SnAl₂CdSb₄ [Cm, no. 8]
functional: PET-MAD-S 1.6 (machine-learned potential)
ΔEf: -0.16 eV per atom

Fe3Co [Cmmm], (010) surface, 6.0 Å film
functional: DFT (PBE)
average DOS within approximately ±0.2 eV of the Fermi level: 0.918 states/eV per atom
spin polarization ratio near the Fermi energy: -58.45 %
largest atomic spin magnetic moment: 2.728 μ_B

ordered Ge₀.₂Si₀.₈C [R3m, no. 160], neutral Si vacancy defect (site 3 of 4), 40-site supercell, all Δμ = 0 relative to the elemental phases
functional: PBE+D3(BJ)
remark: doubtful: it includes the strain energy of another functional's geometry
defect formation energy: 7.19 eV

Pt6Si2Ge [P-6]
functional: rSCAN
average DOS within approximately ±0.4 eV of the Fermi level: 0.194 states/eV per atom